Calculated properties

Compound  Symmetry  System  Functional  Remark  Result
TiMo<sub>4</sub>In  F-43m  -  DFT-HSE06  doubtful: it includes the strain energy of another functional's geometry  ΔE<sub>f</sub> 0.17 eV atom⁻¹
Hf<sub>3</sub>C<sub>2</sub>Sb  P6<sub>3</sub>/mmc  +0.75% (0001) biaxial strain  BEEF-vdW  -  D(E) averaged from about 0.4 eV below to about 0.4 eV above E<sub>F</sub> 0.352 states/eV per atom; energy difference ΔE with respect to the unstrained lattice 1.724 meV/atom; half-trace of the in-plane stress tensor (compression negative) 2.376 GPa
CaMg2Ir  Cmcm  +0.5% biaxial strain in the (001) plane  DFT-r2SCAN  -  calculated E<sub>gap</sub> 0.00 eV
MnFePtNi5  Amm2  on the lattice of MnFeCoNi5  DFT (LDA)  -  net magnetic moment μ 1.13 μB per atom
Hf<sub>2</sub>C<sub>3</sub>  Cmcm  same cell size and shape as Hf<sub>2</sub>B<sub>3</sub>  DFT-PBEsol  -  D(E) averaged from about 0.2 eV below to about 0.2 eV above E<sub>F</sub> 0.261 states/eV per atom
Ag<sub>3</sub>InP<sub>2</sub>O<sub>8</sub>  C2/m  -  DFT (LDA)  -  m<sub>e</sub>* 0.43 mₑ
SrLa<sub>2</sub>SnO<sub>6</sub>  R3  R3 ordering, 67% unlike pairs  DFT-PBEsol  doubtful: a label or description may not fit the structure that was computed  relative energy vs. the R3 ordering with 71% heteroatomic pairs -8.035 meV/atom
Fe5Pt4Ni  P4/mmm  -1.5% uniaxial strain along [001]  DFT-PBEsol  -  mean atomic volume 12.9 Å³ per atom
CuAlTe2  I-42d  -3% biaxial strain in the (001) plane  DFT-r2SCAN  -  hole effective mass (harmonic mean over directions) 0.299 mₑ; energy difference ΔE with respect to the unstrained lattice 12.23 meV/atom; half-trace of the in-plane stress tensor (compression negative) -2.397 GPa
VRuNiSi<sub>3</sub>  R3m  -  DFT-r2SCAN  -  volumetric mass density 5.746 g/cc; average nearest-neighbor distance 2.368 Å; a 3.860 Å; c-axis lattice parameter 19.82 Å; mean distance d<sub>avg</sub> of the 10 nearest atoms from the V site 2.597 Å
Co2AgCu  R-3m  spins 90° spiral  DFT-PBEsol  -  net magnetic moment μ 0.00 μB per atom
IrCoAl2  P4/mmm  +3% biaxial strain in the (001) plane  HSEsol  -  calculated E<sub>gap</sub> 0.00 eV
FeMoO₄  Cmcm, orthorhombic  -  DFT-PBEsol  -  calculated E<sub>gap</sub> 0.00 eV
δ-TiH<sub>2</sub>  -  +1% [110] uniaxial strain  DFT-r2SCAN  doubtful: the cells may differ in a second way, such as a distortion that only some of them made, so their differences needn't come from the stated change; without LO-TO splitting  highest Γ-point phonon frequency 1399 cm-1
VMo<sub>3</sub>  Fm-3m  -  TPSS  -  ΔE<sub>f</sub> -0.10 eV atom⁻¹
Fe₂S₂SeTe  Pm  under 12 GPa pressure  DFT-PBEsol  -  mean atomic volume 14.7 Å³ per atom
RaAs2O6  P-31m  -  SCAN  -  mean atomic volume 14.0 Å³ per atom
SrOsF<sub>6</sub>  R-3  -  DFT-r2SCAN  -  net magnetic moment μ 0.25 μB per atom
Ba<sub>2</sub>BO<sub>3</sub>Br  P321  -  DFT-r2SCAN  -  m<sub>e</sub>* 0.52 mₑ
BeHgSnSe<sub>4</sub>  I-4  -  DFT-r2SCAN  -  θ<sub>D</sub> from the mean sound velocity 205.5 K
CH3F  P21/c  -  DFT (LDA)  doubtful  hole effective mass (harmonic mean over directions) 2.720 mₑ
Pb<sub>2</sub>TiO<sub>3</sub>F<sub>2</sub>  P4/nmm  -  DFT-HSE06  -  ΔE<sub>f</sub> -2.41 eV atom⁻¹
TiNb2Pb  P42/mmc  -  DFT-HSE06  -  lowest Γ-point phonon frequency excluding acoustic modes (imaginary reported as negative) 64.66 cm-1
KAuTeSe<sub>2</sub>  C2/c  -  PET-OMat-S+D3(BJ) (machine-learned potential)  -  mean atomic volume 28.6 Å³ per atom
Au<sub>2</sub>Ag<sub>3</sub>  I4/mmm  -  SCAN  doubtful: it includes the strain energy of another functional's geometry  ΔE<sub>f</sub> -0.07 eV atom⁻¹
MnFeCo3PtNi2  P2/m  +3.6% biaxial strain in the (001) plane, other dimensions held  DFT-PBEsol  -  average nearest-neighbor distance 2.491 Å; shortest center-to-vertex distance in the Fe coordination polyhedron 2.542 Å; distance from iron to the furthest atom in its first coordination sphere 2.623 Å
Mo<sub>5</sub>Cr  C2/m  -  DFT-PBEsol  -  mean atomic volume 14.7 Å³ per atom
Pd3Ag6Sn2Bi  P3m1  -  r²SCAN+rVV10  -  calculated E<sub>gap</sub> 0.00 eV
SnGa<sub>2</sub>GeP<sub>4</sub>  Fmm2  same cell size and shape as SnIn<sub>2</sub>GeP<sub>4</sub>  DFT-r2SCAN  -  average nearest-neighbor distance 2.454 Å; mean distance d<sub>avg</sub> of the 4 nearest atoms from the Ga site 2.525 Å
RuCuAl4  C2/m  -  HSE12s  -  calculated E<sub>gap</sub> 0.00 eV
Ni<sub>4</sub>Rh<sub>5</sub>Cu  P4/mmm  same cell size and shape as Ni<sub>4</sub>Pt<sub>5</sub>Cu  DFT-r2SCAN  -  average nearest-neighbor distance 2.609 Å; mean distance d<sub>avg</sub> of the 12 nearest atoms from the Rh site 2.655 Å
MgZnS<sub>2</sub>  P3m1  -  DFT-r2SCAN  -  mean atomic volume 21.1 Å³ per atom